Simulation summary

LaRh5 [P6/mmm] was studied in PET-OMat-S (machine-learned potential) (remark: without LO-TO splitting), where its highest phonon wavenumber at q = 0 (without LO–TO splitting) equals 239 1/cm. Within rigid-ion Morse (force field), BaSr$_{2}$O$_{3}$ [P-3m1] (remark: without LO-TO splitting) is found to have a highest phonon wavenumber at q = 0 (without LO–TO splitting) of 454 1/cm. MgGa$_{2}$P$_{2}$ [R-3m] was studied in MACE-MPA-0 (machine-learned potential) (remark: without LO-TO splitting), where its highest phonon wavenumber at q = 0 (without LO–TO splitting) equals 286 1/cm. Within SevenNet-l3i5 (machine-learned potential), NiRhAl3 [P3m1] (remark: without LO-TO splitting) is found to have a highest phonon wavenumber at q = 0 (without LO–TO splitting) of 344 1/cm. Within PBE, Cd$_{2}$HgS$_{3}$ [Imm2] (-2.25% equibiaxial strain in (001), other strain components zero) (remark: without LO-TO splitting) is found to have a highest phonon wavenumber at q = 0 (without LO–TO splitting) of 302 1/cm. potassium trifluorostannate(II) [Pm-3m] was studied in PBEsol (remark: without LO-TO splitting), where its highest phonon wavenumber at q = 0 (without LO–TO splitting) equals 129 1/cm. Within PET-OMat-S (machine-learned potential), Hf$_{3}$CN [R-3] (remark: without LO-TO splitting) is found to have a highest phonon wavenumber at q = 0 (without LO–TO splitting) of 597 1/cm. MgTe [F-43m] was studied in CHGNet 0.3.0 (machine-learned potential) (remark: without LO-TO splitting), where its highest phonon wavenumber at q = 0 (without LO–TO splitting) equals 166 1/cm. In experiments on MgTe (phase not stated), the zone-centre TO phonon is 235 cm⁻¹ (300 K, Raman spectroscopy). ZnSiN2 [R3m] (+2.4% biaxial strain in the (0001) plane, other dimensions held) was studied in LDA (remark: without LO-TO splitting), where its highest phonon wavenumber at q = 0 (without LO–TO splitting) equals 979 1/cm. Within PBEsol, α-B [R-3m] (remark: without LO-TO splitting) is found to have a highest phonon wavenumber at q = 0 (without LO–TO splitting) of 1183 1/cm. 2H-LiNbS2 [P63/mmc] (-1.2% uniaxial strain along [11-20]) was studied in CHGNet 0.3.0 (machine-learned potential) (remark: without LO-TO splitting), where its highest phonon wavenumber at q = 0 (without LO–TO splitting) equals 311 1/cm. Within PBEsol, HgZn$_{5}$SeTe$_{5}$ [P3m1] (remark: without LO-TO splitting) is found to have a highest phonon wavenumber at q = 0 (without LO–TO splitting) of 217 1/cm. A sheet of GaTe was studied in r2SCAN (remark: without LO-TO splitting), where its highest phonon wavenumber at q = 0 (without LO–TO splitting) equals 290 1/cm. Sn$_{6}$N [P-31c] was studied in GFN1-xTB (tight binding) (remark: without LO-TO splitting), where its highest phonon wavenumber at q = 0 (without LO–TO splitting) equals 412 1/cm. Sc$_{2}$H$_{3}$P$_{3}$O$_{9}$ [P6$_{3}$/m] (under biaxial strain of +2.4% in the (0001) plane) was studied in PBE (remark: without LO-TO splitting), where its highest phonon wavenumber at q = 0 (without LO–TO splitting) equals 2418 1/cm. MgCd$_{2}$SeTe$_{2}$ [P3m1] (-2.4% axial strain along [1-100] at fixed cross-section) was studied in PBEsol (remark: without LO-TO splitting), where its highest phonon wavenumber at q = 0 (without LO–TO splitting) equals 252 1/cm.